Computed values

crystal	space group	method	Debye temperature ΘD from the average sound velocity [K]	measured
ordered Ti0.5Zr0.5C	P4/mmm, no. 123	GGA-PBE	774.8	-
cubic HgTe	F-43m, no. 216	PET-OMat-S (machine-learned potential)	154.1	Debye temperature 141.5 K